Simulation summary

With r²SCAN, we obtain for hydrogen at an interstitial site next to aluminum-site hafnium in θ-Al₂O₃ (Cs-symmetric defect, net charge -2) a mean H–Al distance over 2 neighbors of the defect H atom in a 100-site cell with one k-point of 1.747 Å and a total spin moment m_spin of 0 μ_B.